HSE06 run on La2Pt3NiIn2 (P3m1), (11-20) surface, 6.9 Å film finished: theoretical band-gap energy = 0.00 eV
r2SCAN+rVV10 run on Ta8Ni (I4/mmm) finished: theoretical band-gap energy = 0.00 eV
mBEEF run on In1 Mg5 (#12), aluminum substitutional on magnesium (site 3 of 3), on 1 of 45 sublattice sites finished: density of states within about 0.4 eV of the Fermi energy = 0.386 states/eV per atom
r2SCAN run on Ru2 Si2 Yb1(100) surface (#139), 8.3 Å thick layer finished: vacuum work function = 4.30 eV
HSE06 run on Co2 Si2 Y1 (#139) finished: density of states within about 0.4 eV of the Fermi energy = 0.239 states/eV per atom
PBEsol+D3(BJ) run on Au1 Ca1 P1 Sr1 (#8) finished: mean atomic volume = 26.6 Å3/atom
PBEsol run on C1 N2 O2 Sm2, (11-20) film, slab thickness of about 10 Å finished: vacuum work function = 3.71 eV
HISS run on Mo3 Nb1 Ta2(110) surface (#123), 9.0 Å thick layer finished: vacuum work function = 4.75 eV
MACE-MPA-0 (machine-learned potential) run on NbCoGe (P63mc) finished: mean atomic volume = 14.6 Å3/atom
LDA run on Ag3 Al2 Zn4 (#12), neutral vacancy on the silver sublattice (next to 2 Ag, 4 Al and 6 Zn), 36-atom supercell finished: density of states within about 0.4 eV of the Fermi energy = 0.326 states/eV per atom
HSE06 run on Ba1 Br1 P1 Sr1 (#160), neutral vacancy on the strontium sublattice, 28-atom supercell finished: theoretical widest band gap in the vicinity of the Fermi level = 1.089 eV, theoretical energy separation between the highest filled and lowest empty states = 0.747 eV, M_tot per cell = 2 Bohr magnetons, largest local magnetic moment (spin contribution) = 0.239 Bohr magnetons
PET-OMat-S (machine-learned potential) run on Co1 Fe9 Pt2 (#123), manganese substitutional on iron (site 3 of 4), on 1 of 18 sublattice sites finished: ΔE_sub = 0.01 eV
r2SCAN+SOC run on Ga3 La2 Pt4 Sc1 (#115) finished: density of states within about 0.4 eV of the Fermi energy = 0.631 states/eV per atom
PBEsol run on Ti2VO6 (P42/mnm), neutral O vacancy (site 2 of 2), 36-atom cell finished: M_tot per cell = 6 Bohr magnetons, largest local magnetic moment (spin contribution) = 1.098 Bohr magnetons
PBEsol run on Hf1 S4 W1(001) surface (#4), 11.7 Å thick layer finished: surface energy σ = 0.78 J/m²
HSE06 run on Cs1 F6 Na1 Pb1 (#149), neutral fluorine self-interstitial, 27-atom supercell finished: theoretical widest band gap in the vicinity of the Fermi level = 4.068 eV, theoretical energy separation between the highest filled and lowest empty states = 4.068 eV, M_tot per cell = 1 Bohr magnetons, largest local magnetic moment (spin contribution) = 0.507 Bohr magnetons
LDA run on Ge1 Pd1 Ti1(11-20) surface (#187), 8.5 Å thick layer (remark: doubtful: it includes the strain energy of another functional's geometry) finished: surface energy σ = 2.02 J/m²
LDA run on ordered MoSe1.25Te0.75 (#1) finished: theoretical widest band gap in the vicinity of the Fermi level = 0.660 eV, theoretical energy separation between the highest filled and lowest empty states = 0.660 eV
r2SCAN run on As3 Ga2 In4 P3 (#6), neutral vacancy on the indium sublattice (site 3 of 4), 24-atom supercell finished: average outward breathing displacement of the defect's nearest neighbours = -0.279 angstrom, max. displacement of host atoms = 0.474 angstrom
r2SCAN run on C1 N2 Nb1 Zr2(10-10) surface (#164), 11.1 Å thick layer finished: surface energy σ = 2.45 J/m²
r2SCAN run on ordered Hf0.125Ti0.875S (#187) finished: mean atomic volume = 15.2 Å3/atom
r2SCAN run on Cu2 S3 Se1 Si1 Zn1 (#8), silver substitutional on copper, on 1 of 8 sublattice sites finished: theoretical widest band gap in the vicinity of the Fermi level = 1.400 eV, theoretical energy separation between the highest filled and lowest empty states = 1.400 eV
HSE06 run on Ru2PtGa3 (P4/mmm), neutral Ga vacancy (next to 6 Ga, 4 Pt and 4 Ru), 24-atom cell, from the pure elements (remark: doubtful: it includes the strain energy of another functional's geometry) finished: defect formation enthalpy ΔH_f = 2.94 eV
vdW-DF3-opt2 run on Ag2 Ir1 Y3(10-10) surface (#164), 4.3 Å thick layer finished: density of states within about 0.2 eV of the Fermi energy = 0.896 states/eV per atom